Calculated properties

Compound  System  Functional  Remark  net Bader charge of the reacting Mo atom at the TS [e]  net Bader charge of the reacting C atom at the TS [e]  net Bader charge of the reacting H atom at the TS [e]
bare Mo(110)  reaction Ru(tmm)(CO)3 → C7H5O3Ru* + H* (by C-H scission; Ru(tmm)(CO)3 = tricarbonyl(trimethylenemethane)ruthenium) at a full inhibitor layer of 3-hexyne (bound by hexyne → C6H9* + ½ H2; 3.3 per nm²), less one molecule per cell,, 1.54 nm² cell  r2SCAN+rVV10  an unconfirmed saddle  0.12  -0.55  -0.13